Simulation summary

GeVO4 in I41md by r²SCAN+U -> modulus of rigidity (G) 142 GPa, tensile modulus 360 GPa, Poisson's ratio σ 0.27, density ρ 5.43 g/cm^3, incompressibility K 256 GPa, universal anisotropy index (5G_V/G_R + K_V/K_R − 6) 0.85
ScPdSi2 in Cmcm, #63 by r2SCAN -> modulus of rigidity (G) 58.8 GPa, tensile modulus 154 GPa, Poisson's ratio σ 0.31, density ρ 5.25 g/cm^3, incompressibility K 129 GPa, universal anisotropy index (5G_V/G_R + K_V/K_R − 6) 0.28
La4GeAsSe2 in P2/m, #10 by r²SCAN+rVV10 -> modulus of rigidity (G) 40.6 GPa, tensile modulus 102 GPa, Poisson's ratio σ 0.25, density ρ 6.11 g/cm^3, incompressibility K 69.0 GPa, universal anisotropy index (5G_V/G_R + K_V/K_R − 6) 1.2
FeNi9Pt2 in P4/mmm by r2SCAN -> modulus of rigidity (G) 97.2 GPa, tensile modulus 254 GPa, Poisson's ratio σ 0.31, density ρ 11.7 g/cm^3, incompressibility K 220 GPa, universal anisotropy index (5G_V/G_R + K_V/K_R − 6) 0.71